- ordered GaP0.5As0.5 [P21/m], (010) surface plane, 17.6 Å film: MS-B86bl CBM depth below vacuum 4.05 eV
- Ga2S2Te [I41md], Se_Ga, 1 in 12: DFT (LDA) net spin magnetization integrated over the cell 0.965 μB, maximum spin magnetic moment on a single atom 0.179 μB
- Ga2AlNP2 [Cm], neutral Ga_i, 36-atom cell, from the pure elements: DFT (r2SCAN) (remark: doubtful: it includes the strain energy of another functional's geometry) formation energy 1.60 eV
- Cd3ZnSe3Te [Pmm2], neutral Vac_Se (site 1 of 3), 32-atom cell: DFT (r2SCAN) mean outward NN displacement Δr around the defect -0.252 angstrom, maximum host-atom displacement 0.773 angstrom
- SrSn5Te6 [C2/m], (010) surface, 13.5 Å film: HISS (remark: doubtful: it includes the strain energy of another functional's geometry) surface energy γ 0.25 J/m²
- BaAuGa2 [R-3m]: DFT (r2SCAN) formation energy from the elements -0.56 eV/atom
- Sc4Pd2CuIn [R-3m], (10-10) surface, 4.1 Å film: HSE12 (remark: doubtful: it includes the strain energy of another functional's geometry) surface energy γ 1.41 J/m²
- CaPtSn [P-62m]: r2SCAN+SOC electronic density of states near the Fermi level (within about 0.2 eV) 0.404 states/eV per atom
- SrAu2SnS4 [I222]: r2SCANh calculated electronic band gap 1.47 eV
- KYO2 [P63/mmc], neutral H_i, 32-atom cell: hybrid DFT (HSE06) (remark: doubtful) net spin magnetization integrated over the cell 0.500 μB, maximum spin magnetic moment on a single atom 0.046 μB
- Mn3Co2Pt3Ni4 [P4mm]: vdW-DF (remark: doubtful: it includes the strain energy of another functional's geometry) formation energy from the elements -0.14 eV/atom
- La3In2Ga2 [C2/m], (010) surface plane, 6.2 Å film: PET-OMat-S (machine-learned potential) surface energy γ 0.80 J/m²
- Y3ScC2Se2 [P3m1], (11-20) surface plane, 7.3 Å film: DFT (r2SCAN) surface energy γ 1.30 J/m²
- Al3C [R-3m], Ge_Al (12-fold site), 1 in 21: DFT (r2SCAN) substitutional energy 0.00 eV
- CuFeSb [R3m], Zn_Cu (8-fold site), 1 in 8: optB88-vdW electronic density of states near the Fermi level (within about 0.4 eV) 0.616 states/eV per atom, spin polarization near the Fermi level -17.35 %, net spin magnetization integrated over the cell 17.53 μB, maximum spin magnetic moment on a single atom 2.611 μB
- BaGdO3 [R-3c], (10-10) surface, 5.3 Å film: DFT (PBEsol) net magnetization 1.20 Bohr magnetons per atom